DFT results

| Compound | Symmetry | Case | Functional | Remark | Conduction-band effective mass [m₀] |
|---|---|---|---|---|---|
| Zn2CdMgSe4 | Pm | - | DFT-PBEsol | - | 0.11 |
| Zr2SnO6 | C2 | - | DFT-PBEsol | - | 0.92 |
| GeSi2O6 | C222 | -1.6% isotropic strain within the (010) plane | DFT-PBEsol | - | 0.55 |
| InGa3Al2As6 | P3m1 | - | DFT-PBEsol | doubtful: the gap is so narrow that the bands may be inverted | 0.05 |
| Zn5CdS3Se3 | P3m1 | - | optB88-vdW | - | 0.11 |
| Mg2Pb3S4Se | Imm2 | +1% biaxial strain in the (001) plane | rev-vdW-DF2 | - | 0.26 |
| HfSi5N8 | Pm | +3.6% isotropic strain within the (001) plane | GFN1-xTB (tight binding) | doubtful | 6.03 |
| Ag2TaNbO6 | R3 | +3% biaxial strain in the (0001) plane | DFT-PBE | - | 0.73 |
| ScPb2TaO6 | Pmm2 | -2% uniaxial strain along [001] | DFT-PBE | - | 0.33 |
| bismuth niobate | Cmmm | - | TPSS | - | 0.56 |
| TiHfSe4 | Pc | - | DFT-PBEsol | doubtful: the gap is so narrow that the bands may be inverted | 1.71 |
| Sc4ZnMgO8 | F-43m | - | DFT-PBEsol | - | 0.53 |
| lithium hexafluorophosphate | R-3 | - | DFT-PBE | - | 0.84 |
| Sc2Te2ClI | P3m1 | - | optB88-vdW | - | 0.93 |
| GeSi2N4 | Pm | +1% isotropic strain within the (100) plane | DFT-PBEsol | - | 0.39 |
| SnHfO4 | P-4m2 | - | DFT-PBE | - | 0.28 |